First-principles data

r2SCAN+rVV10 predicts that a surface Ga atom (bonded to 3 As, and to S of the adsorbate; 0.6 Å below the adsorbate-free surface's top heavy atom) beside intact adsorbed H2S on bare In0.5Ga0.5As(110) (coverage 0.69 per nm²) (remark: the alloy is an ordered stand-in) has a Ga-As bond length (min) of 2.46 angstrom, a d$_{max}$(Ga–As) of 2.47 angstrom and a bond length between surface Ga and adsorbate S of 2.53 angstrom.